DFT results

crystal; symmetry; measured; method; superconducting Tc within the isotropic approximation to Eliashberg theory [K]
CuBe3; P63/mmc; -; isotropic Eliashberg theory in PBEsol; 1.1
rock-salt TaC; Fm-3m; superconducting temperature = 10.2 K (stoichiometric TaC1.00, inductive method); isotropic Eliashberg theory in PBEsol; 7.5
Ti₄NbC₄N; R-3m; -; isotropic Eliashberg theory in PBEsol; 1.1
BaPtCdIn₂; I4mm; -; isotropic Eliashberg theory in PBEsol; 1.5
LiMg₂Zr; P-6m2; -; isotropic Eliashberg theory in PBEsol; 2.2
LaMg2Ni; Cmcm; -; isotropic Eliashberg theory in PBEsol; 0.2
AuCdSb; F-43m; -; isotropic Eliashberg theory in PBEsol; 0.2
Zr3Cd2; I4/mmm; -; isotropic Eliashberg theory in PBEsol; 0.6